amorphous InGaZnO4 (a-InGaZnO4), O atom (bonded to 2 Ga and 2 Zn; to 1 Ga and 2 Zn without the defect; 3.22 Å from the defect) at an O vacancy (charge +2; the missing O was bonded to 3 In and 1 Ga; nearest metals Ga at 2.1 Å, In at 2.3 Å, In at 2.4 Å, In at 2.5 Å and Zn at 3.1 Å)
functional: r²SCAN
remark: not checked against measurements; a learned potential made the glass; includes a lasting rearrangement of the glass; without the cell's charged background, about 0.2 eV higher per unit of positive charge; with the core hole its sign may differ
initial-state O 1s core-level binding energy shift relative to the O average in the defect-free film: -0.13 eV
defect-induced initial-state shift in the O 1s binding energy of the same atom: 0.61 eV